Simulation summary

1. (11-20) Co4NiPd surface (space group P-6m2), 3.8 Å thin film: BEEF-vdW magnetization M 1.41 μB/atom
2. FeCu2Al2In2 (space group F222): vdW-DF-cx magnetization M 0.19 μB/atom
3. Mn8N, (111) film, about 8 Å thick, with Ni for the outermost Mn: PBEsol magnetization M 0.07 μB/atom
4. (010) Co4NiRu surface (space group Amm2), 6.3 Å thin film: r2SCAN magnetization M 1.66 μB/atom
5. FeRhAl2 (space group P4/mmm), (110) surface, 8.2 Å film: r2SCAN magnetization M 0.57 μB/atom
6. (110) Co2CrGe surface (space group Fm-3m), 4.0 Å thin film: r2SCAN (remark: doubtful) magnetization M 0.48 μB/atom
7. Se6VZr2 (space group R-3): r2SCAN+D3(BJ) magnetization M 0.13 μB/atom
8. K2MnCl4Br2 (space group I4/mmm), (101) surface, 11.3 Å film: r2SCAN magnetization M 0.33 μB/atom
9. Ag2AlCu3, (001)-oriented film, thickness: approx. 13 Å, indexing: ordered cell, substitution: Co for outermost Ag: PBEsol magnetization M 0.23 μB/atom
10. Co4FeGe, (100)-oriented film, thickness: approx. 15 Å, indexing: ordered cell, substitution: Ir for outermost Co: HSE06 magnetization M 1.53 μB/atom
11. CaCo2P2 (space group I4/mmm), (100) surface, 7.6 Å film: PBEsol magnetization M 0.00 μB/atom
12. (100) Br5ClCs2Ir surface (space group I4mm), 11.0 Å thin film: r2SCAN magnetization M 0.11 μB/atom
13. (010) Fe3Mn2Pd surface (space group C2/m), 3.5 Å thin film: r2SCAN magnetization M 2.97 μB/atom
14. (101) CoTi4Zr surface (space group P4/mmm), 11.4 Å thin film: PBEsol magnetization M 0.00 μB/atom
15. (100) F8NiPd2 surface (space group C2/m), 13.4 Å thin film: r2SCAN (remark: not the ground state; doubtful) magnetization M 0.16 μB/atom
16. FePt6V2 (space group P-62m): PBEsol (remark: not the ground state) magnetization M 0.29 μB/atom
17. (10-11) CrInO3 surface (space group R-3), 8.6 Å thin film: HISS magnetization M 0.40 μB/atom
18. (110) Co2MnTa surface (space group Fm-3m), 6.2 Å thin film: r2SCAN magnetization M 1.25 μB/atom
19. (110) Ca4FeO5 surface (space group I4/m), 10.4 Å thin film: r2SCAN magnetization M 0.41 μB/atom
20. FeRu2Sc3Si3 (space group Amm2): r2SCAN magnetization M 0.06 μB/atom
21. CMo2Ta, (11-20)-oriented film, thickness: approx. 8 Å, indexing: ordered cell, substitution: Cr for outermost Mo: HSE06 magnetization M 0.58 μB/atom
22. (010) LiSe4TiV surface (space group Cm), 6.9 Å thin film: HSE06 magnetization M 0.29 μB/atom
23. Ba3Fe2O9Ru (space group P-3m1): PBEsol+U magnetization M 0.79 μB/atom
24. Cs4IrO4 (space group C2/m): HSEsol (remark: doubtful: the run may have ended in a false, metastable or unconverged electronic or spin state) magnetization M 0.11 μB/atom